Computed values

- SrAgIn (space group Pnma, No. 62): r2SCAN formation energy per atom -0.44 eV atom⁻¹
- TiFeIrGe (space group F-43m, No. 216): r2SCAN atomic volume 13.6 Å3/atom
- C28H14F10N4 (space group P-1, No. 2): r2SCAN+rVV10 electron effective mass for density of states calculations 4.0 m_e, Nc at 300 K 2e+20 cm⁻³, spacing of the two lowest CBs 0.28 eV, hole effective mass mh* 22 m_e, valence band DOS mass 9.8 m_e, effective density of states at the valence band edge at 300 K 7.7e+20 cm⁻³
- KFe4HC13O13 (space group Cc): r2SCAN+rVV10 shifted to the HSE06 gap n∞ 2.02, electronic contribution to the dielectric constant 4.06, RI at 589 nm 2.15, birefringence in the long-wavelength limit 0.126, birefringence at a wavelength of 589 nm 0.221, E_onset (direct absorption, α = 1/μm) 2.70 eV
- As2Te (space group P-3m1, No. 164): r2SCAN+rVV10 elastic stiffness C11 119 GPa, elastic stiffness C12 32.7 GPa, elastic stiffness C13 29.0 GPa, elastic stiffness C33 31.8 GPa, elastic stiffness C44 33.5 GPa, elastic stiffness C14 -19.4 GPa
- Ra3CaU2O9 (space group P-3m1, No. 164): r2SCAN+U electron effective mass for density of states calculations 8.9 m_e, Nc at 300 K 6.7e+20 cm⁻³, gap to the next-higher conduction band in the same spin channel 0.00 eV, valence band DOS mass 28 m_e, effective density of states at the valence band edge at 300 K 3.7e+21 cm⁻³, separation of the two highest valence bands in the VBM spin channel 1.15 eV
- MgRuO4 (space group P2/c, No. 13): r2SCAN largest local spin moment inside an integration sphere 0.82 μB
- CsMgP (space group P4/nmm): r2SCAN+rVV10 shifted to the HSE06 gap calculated absorption threshold measured from the band-gap energy 0.25 eV, E_onset (direct absorption, α = 10/μm) 3.25 eV, coefficient of direct absorption for 589 nm light 0.24 per μm, ideal solar cell efficiency for a 0.5 μm thick absorber with direct absorption only 13.3 %
- Ti4Sb2P (space group Pbam): r2SCAN EFG tensor eigenvalue Vzz for Sb 8.64 ×10²¹ V/m², EFG asymmetry parameter η at the Sb site 0.91, Sb quadrupolar coupling magnitude 113 MHz, highest NQR transition frequency for Sb 30.4 MHz, EFG tensor eigenvalue Vzz for P -1.58 ×10²¹ V/m², EFG asymmetry parameter η at the P site 0.58
- Ba6Au2S (space group Pnnm): HSE06 calculated E_gap 0.00 eV
- MgPtTaO6 (space group P4_2nm, No. 102): r2SCAN volume dependence of the magnetic moment, ∂ln m/∂ln V 0.34, B 196 GPa
- Ba2InSnTe5 (space group Cmc2_1, No. 36), 119Sn nuclear gamma resonance (NGR) spectrum: r2SCAN+rVV10 Sn isomer shift relative to CaSnO3 or SnO2 2.86 mm/s, ΔEQ(Sn) 0.53 mm/s, EFG tensor eigenvalue Vzz for Sn -6.33 ×10²¹ V/m², EFG asymmetry parameter η at the Sn site 0.15
- La3O2F5 (space group Pnma, No. 62): r2SCAN average Bader volume per La atom 18.1 Å^3, average Bader volume per O atom 14.0 Å^3, average Bader volume per F atom 14.4 Å^3
- Rb2CdPuO6 (space group Fm-3m, No. 225): r2SCAN highest NQR transition frequency for O 1.61 MHz
- Rh3PdSn4 (space group Pm): r2SCAN formation energy per atom -0.50 eV atom⁻¹
- SrLaMnSnO6 (space group P1, No. 1), 119Sn nuclear gamma resonance (NGR) spectrum: r2SCAN average isomer shift relative to CaSnO3 or SnO2 0.19 mm/s